DFT results

| compound | space group | system | functional | Si solution enthalpy [eV] | Si solution enthalpy at saturation [eV] | change in crystal volume on incorporating a single silicon impurity [Å3] |
|---|---|---|---|---|---|---|
| MnCo4Ge6 | I-42m | dilute Si solute | DFT-r2SCAN | -0.41 | 0.47 | -3.0 |
| trigonal Nb₂C (diniobium carbide) | P-3m1 | dilute Si impurity | DFT-r2SCAN | 1.52 | 3.49 | 10.2 |
| orthorhombic TaNb₃C₄ | Cmmm | dilute Si impurity | DFT-r2SCAN | 2.17 | 2.76 | -4.1 |
| B19 MoIr | Pmma | dilute Si solute | DFT-r2SCAN | -0.60 | 0.52 | -1.1 |
| Ta₃AlC₂ MAX phase | - | dilute Si impurity | DFT-r2SCAN | 0.12 | 0.52 | -2.8 |
| monoclinic ScHf₆N | C2/c | dilute Si impurity | DFT-r2SCAN | -0.46 | 1.90 | -11.6 |
| FeCo6 | C2/m | dilute Si solute | DFT-r2SCAN | -0.79 | 0.43 | -1.5 |
| monoclinic Fe₂Co₅ | C2/m | dilute Si impurity | DFT-r2SCAN | -0.89 | 0.33 | -1.5 |